[PBE] w-BN (P63mc), (11-20) surface, 7.6 Å film: ionization potential = 6.62 eV
[PBEsol] In2BP3 (Imm2, No. 44): cell volume per atom = 19.9 Å³/atom
[PBE] cubic indium nitride, C substituting for N (C_N), 1 out of 16: substitution energy = 2.82 eV
[PBE] delta′-dititanium nitride, (001) surface plane, thickness t = 11.0 Å: E_vac − EF = 3.52 eV
[BLYP] ZrVS4, two-dimensional structure: average DOS within approximately ±0.4 eV of the Fermi level = 0.474 states/eV per atom, spin polarization near the Fermi level = 81.26 %, maximum spin magnetic moment on a single atom = 1.014 μB
[r²SCAN] antifluorite sodium oxide, Li substituting for Na (Li_Na), 1 out of 32: calculated largest Eg near the Fermi energy = 2.669 eV, calculated energy gap between occupied and unoccupied states = 2.669 eV
[PBEsol] CrTiN2 (P4/mmm): lattice constant a = 2.940 Å, unit-cell parameter c = 4.132 Å, mass density = 5.944 g/cm^3, avg. NN distance rNN = 2.066 Å, minimum interatomic distance = 2.066 Å
[rev-vdW-DF2] CdPTe3 (R-3, No. 148), two-dimensional structure, 1L nanosheet: calculated VBM–CBM gap = 0.71 eV
[revPBE+D3(BJ)] Bi4SeS5 (Pm, No. 6), two-dimensional structure, 3 monolayers (remark: doubtful): ionization potential = 5.44 eV
[PBE] orthorhombic strontium hafnate (Pnma, No. 62), neutral Hf-site vacancy (V_Hf), 40-atom supercell: net magnetic moment of the simulation cell (spin only) = 4 μB, maximum spin magnetic moment on a single atom = 0.652 μB
[PBE] Mg2TiSiO6 (R3, No. 146), neutral Mg-site vacancy (V_Mg) (site 2 of 2), 40-atom supercell: net magnetic moment of the simulation cell (spin only) = 2 μB, maximum spin magnetic moment on a single atom = 0.167 μB
[vdW-DF] In2AlGa2As5 (P1, No. 1): mixing energy relative to In2Ga3As5 and In2Al3As5 in the C2 structure = 1.975 meV per atom